Simulation summary

## Sc<sub>3</sub>Al<sub>2</sub>InN<sub>6</sub> (#8)
r²SCAN results
E<sub>f</sub>: -1.5 eV per atom